Calculated properties

Q: What does DFT (r2SCAN) give for MgIr2Al (P4/mmm)?
A: The interband ε2 (3 eV) is 11 and the interband ε2 (5 eV) is 6.3.

Q: What does DFT (r2SCAN) give for SmRh2Ge2 (I4/mmm)?
A: The interband ε2 (0.5 eV) is 49, the interband ε2 (0.75 eV) is 36, the interband ε2 (1 eV) is 30, the interband ε2 (1.25 eV) is 23, the interband ε2 (1.5 eV) is 19 and the interband ε2 (2 eV) is 15.

Q: What does DFT (r2SCAN) give for orthorhombic YCu2GaAl (Imm2, no. 44)?
A: The interband ε2 (3 eV) is 11 and the interband ε2 (5 eV) is 8.4.

Task: estimate the DFT (r2SCAN) result for hexagonal Ni6Sb2P (P-62m, no. 189).
Answer: interband ε2 (0.5 eV) 54, interband ε2 (0.75 eV) 27, interband ε2 (1 eV) 32, interband ε2 (1.25 eV) 28, interband ε2 (1.5 eV) 29 and interband ε2 (2 eV) 22